DFT results

Within r²SCAN, Ge₂BiSbTe₅ (space group Cm) (remark: doubtful: it includes the strain energy of another functional's geometry) is found to have a formation energy of -0.06 eV per atom.
Cs₂PbGeI₆ (space group Fm-3m) was studied in PET-OMat-S (machine-learned potential), where its formation energy equals -1.04 eV per atom.
SnGe₂SiO₈ (space group Cmm2) was studied in PBEsol+D3(BJ) (remark: doubtful: it includes the strain energy of another functional's geometry), where its formation energy equals -2.02 eV per atom.
WMoSe₂Te₂ (space group Pm) was studied in rev-vdW-DF2, where its formation energy equals -0.37 eV per atom.
Within PBE+D3(BJ), a two-dimensional (2D) nanosheet of Sb₄SeTe₅ (space group C2/m) (1L) is found to have a formation energy of -0.06 eV per atom.
Cs₂Pb₂IBr₅ (space group I4/mmm) was studied in SCAN, where its formation energy equals -1.51 eV per atom.
Within r²SCAN, CdMgSSe (space group R3m) (remark: doubtful: it includes the strain energy of another functional's geometry) is found to have a formation energy of -1.16 eV per atom.
Within SevenNet-0 (machine-learned potential), KMnFeAs₂ (space group Cmme) is found to have a formation energy of -0.34 eV per atom.